Calculations on subsurface interstitial B under the Nb(110) surface (1.6 B atoms/nm², most stable site 2.15 to 4.3 Å deep) with rev-vdW-DF2 yield a vibrational wavenumber of B in the frozen host (lowest of its three modes) of 525 cm^-1, a middle of the three vibrational frequencies of B (host atoms fixed) of 531 cm^-1 and a vibrational wavenumber of B in the frozen host (highest of its three modes) of 747 cm^-1.